Simulation summary

La4BiSe3 (R-3m) (spin-orbit: if heavy) was studied in Eliashberg theory (on r2SCAN's linear response, with PBEsol's spin-orbit correction), where its superconducting temperature by isotropic Eliashberg theory in r2SCAN, with any correction for spin-orbit coupling equals 0.0 K, its superconducting temperature by anisotropic Eliashberg theory in r2SCAN, with any correction for spin-orbit coupling equals 0.1 K, its electron-phonon coupling λ equals 0.37, its logarithmic mean energy of the phonons that couple equals 11.2 meV, its Sommerfeld coefficient γ in r2SCAN, with any correction for spin-orbit coupling equals 13.03 mJ/(mol K²) and its product of λ and the phonons' mean square energy in r2SCAN, with any correction for spin-orbit coupling equals 58 meV². The (310) facet of Fe₈Si (No. 139) was studied in r2SCAN, where its work function equals 3.90 eV. spinel MnCr₂S₄ was studied in r2SCAN, where its density equals 3.70 g/cm³, its energy above competing phases equals -26 meV/atom and its cohesive energy equals 4.25 eV/atom. Mg₂ScCr₃S₈ (No. 166) was studied in r2SCAN+rVV10, where its bulk modulus equals 86 GPa. Sc₆SiS₅ (No. 12) was studied in linear response in r2SCAN, where its electron-phonon coupling λ equals 0.39. Within r2SCAN+rVV10, Zr₄Al₂S (No. 38) is found to have a formation energy of -0.74 eV per atom. C₁₂H₅N₁₈ (No. 2) was studied in r2SCAN+rVV10, where its theoretical band gap equals 0.00 eV. cubic ScB₁₂ was studied in r2SCAN, where its density equals 2.87 g/cm³, its energy above competing phases equals -21 meV/atom, its cohesive energy equals 6.23 eV/atom and its states at Fermi level equals 0.08 per eV per atom. Measurements on it find a density of 2.836 g/cm³ (cubic, X-ray density). Mg2CdS3 (Fdd2) was studied in AMSET (on r2SCAN's bands), where its mobility of electrons in the photodiode equals 129.2 cm²/(V s) and its mobility of holes in the photodiode equals 7.5 cm²/(V s). Within the Boltzmann equation for a metal (on r2SCAN's electron-phonon coupling, with PBEsol's spin-orbit correction), CaIrSn₂ (No. 63) is found to have a mean free path of electrons at 300 K of 8.4 nm, a phonon-limited resistivity at 300 K in r2SCAN, with any correction for spin-orbit coupling of 27.24 μΩ cm, a resistivity at 300 K of a square wire 8 nm wide in r2SCAN, with any correction for spin-orbit coupling of 32.6 μΩ cm, a Drude lifetime of the electrons at 300 K in r2SCAN, with any correction for spin-orbit coupling of 13.0 fs, a ratio of the highest to the lowest resistivity by direction in r2SCAN, with any correction for spin-orbit coupling of 2.29 and a phonon-limited resistivity at 300 K along the best direction in r2SCAN, with any correction for spin-orbit coupling of 18.50 μΩ cm. Within r2SCAN, Ba₄Bi₃O₁₁ (No. 38) is found to have a contrast of the reflectance between polarisations at 633 nm of 10 points, a mean ε2 of the transitions between bands from 800 to 2500 nm of 1.0, a mean absorption of a small sphere in water from 700 to 1350 nm of 3.8 μm² per μm³ and a mean absorption of a small sphere in water from 400 to 700 nm of 8.9 μm² per μm³. The (231) facet of VAu₄ (No. 87) was studied in r2SCAN, where its surface energy equals 1.14 J/m². Sr₃GaN₃ (No. 176) was studied in Boltzmann equation in the hybrid HSE06, where its share of the lattice thermal conductivity that is tunnelling between modes at 300 K by the Boltzmann equation in HSE06 equals 4.65 %, its ratio of the best direction's lattice thermal conductivity to the worst's at 300 K by the Boltzmann equation in HSE06 equals 1.54, its lattice thermal conductivity in its worst direction at 300 K by the Boltzmann equation in HSE06 equals 4.10 W/(m K), its mean width of the phonons, as a share of their frequency, at 300 K by the Boltzmann equation in HSE06 equals 2.37 % and its mean lattice thermal conductivity in HSE06 at 300 K equals 4.84 W/(m K). Sc₅P₃ (No. 193) was studied in r2SCAN, where its shear modulus equals 73 GPa and its Young's modulus equals 177 GPa. CuAlTeS (No. 9) (temperature: 600, bands: hse06, doping: 19) was studied in r2SCAN's bands fitted to HSE06's (with spin-orbit coupling), where its band gap of the bands used, in HSE06 with spin-orbit coupling, negative for an overlap equals 2.45 eV. Within r2SCAN+rVV10, C-type Pm₂O₃ is found to have a density of 6.74 g/cm³ and an energy above competing phases of 7 meV/atom. Experimentally, it has a density of 6.85 g/cm³ (C-form (cubic)).